Calculations on an O atom (bonded to 1 Ga and 2 Zn; 2.48 Å from the defect) at an O vacancy (charge +2; the missing O was bonded to 3 In and 1 Zn; nearest metals Zn at 1.7 Å, In at 2.2 Å, In at 2.3 Å, Ga at 3.1 Å and Ga at 3.3 Å) in amorphous InGaZnO4 with DFT-r2SCAN (remark: such values missed their lab check; a learned potential made the glass; includes a lasting rearrangement of the glass) yield a ¹⁷O NMR quadrupolar coupling parameter C_Q of 7.01 MHz and an asymmetry parameter of the nuclear quadrupole interaction of 0.44. With HSE06 on r2SCAN geometries, we obtain for an O atom (bonded to 4 In and 1 Zn; 3.00 Å from the defect) at an O vacancy (charge 0; the missing O was bonded to 2 In and 2 Zn; nearest metals In at 1.7 Å, Zn at 2.1 Å, In at 2.2 Å, Zn at 2.6 Å and Ga at 3.2 Å) in amorphous InGaZnO_x (In/Ga/Zn molar ratio 3/1/1) (remark: such values missed their lab check; a learned potential made the glass; the sign means little, as η is near 1) a ¹⁷O NMR quadrupolar coupling parameter C_Q of 2.13 MHz. Calculations on an O atom (bonded to 1 In, 1 Ga and 1 Zn at 1.82 to 2.11 Å) in amorphous InGaZnO_x (In/Ga/Zn molar ratio 1/1/2) (pristine, quenched model 4) with DFT-r2SCAN (remark: such values missed their lab check; a learned potential made the glass) yield a ¹⁷O NMR quadrupolar coupling parameter C_Q of 5.03 MHz and an asymmetry parameter of the nuclear quadrupole interaction of 0.26. Calculations on an O atom (bonded to 1 In and 3 Ga; 3.50 Å from the defect) at interstitial H (charge -1; as a hydroxyl; nearest metals Ga at 2.4 Å, In at 2.6 Å, In at 2.6 Å, Ga at 2.8 Å and In at 2.9 Å) in a-In-Ga-O (cation ratio In:Ga = 2:1) with LAK on r2SCAN geometries (remark: such values missed their lab check; a learned potential made the glass; metals trap two of the electrons, and in HSE06 such forms are almost never as stable as charge +1; the sign means little, as η is near 1) yield a ¹⁷O NMR quadrupolar coupling parameter C_Q of -1.84 MHz. With HSE06 on r2SCAN geometries, we obtain for an O atom (bonded to 1 In, 1 Ga and 1 Zn; 3.26 Å from the defect) at interstitial H (charge -1; as a hydroxyl; nearest metals In at 2.6 Å, Zn at 2.7 Å, In at 2.7 Å, In at 2.7 Å and In at 2.8 Å) in amorphous InGaZnO_x (In/Ga/Zn molar ratio 2/1/2) (remark: such values missed their lab check; a learned potential made the glass; it may ionize in a larger cell; metals trap two of the electrons, and in HSE06 such forms are almost never as stable as charge +1; includes a lasting rearrangement of the glass) a ¹⁷O NMR quadrupolar coupling parameter C_Q of -3.40 MHz.